Calculated properties

| Formula | Space group | System | Theory | Remark | Maximum zone-center phonon frequency (no LO-TO splitting) [1/cm] | experiment |
|---|---|---|---|---|---|---|
| GaS | - | two-dimensional structure, uniaxial strain ε$_{yy}$ = +1.6%, y in-plane and ⊥ shortest lattice vector | revPBE+D3(BJ) | without LO-TO splitting | 367 | - |
| trigonal Se | No. 152 | - | PET-OMat-S+D3(BJ) (machine-learned potential) | without LO-TO splitting | 207 | highest zone-centre phonon 237 cm⁻¹ (trigonal selenium, single crystal, A1, Raman) |